{"compound": "tin(IV) sulfide", "system": "2D form", "method": "HSE", "computed lowest direct band-gap energy E_dir [eV]": 2.660}